Formula & System & Method & Remark & Result \\
\hline
rutile TiO2 with 2 Zn for Ti and 4 Ta for Ti in 12 formula units & lowest arrangement found, stress-free, space group Cmm2 & r²SCAN+rVV10 & not checked against measurements & mean bond length of Ta 1.976 Å; shortest bond of Ta 1.916 Å; effective coordination number of Ta 5.9; largest displacement of Ta from its ideal site 0.07 Å; mean bond length of Ti 1.940 Å; shortest bond of Ti 1.832 Å \\
α-PbO$_{2}$-type TiO$_{2}$ with 1 Pb and 2 Ta both substituting for Ti per 8 formula units & most favorable arrangement found, P1 symmetry, no external stress & r²SCAN+rVV10 & not checked against measurements; the α-PbO2-type cell is partly reconstructed; the α-PbO2-type cell's phonons weren't tested & mean bond length of Ta 2.007 Å; effective coordination number of Ta 6; mean bond length of Ti 1.932 Å; effective coordination number of Ti 5.2; mean bond length of Pb 2.446 Å; effective coordination number of Pb 6.7 \\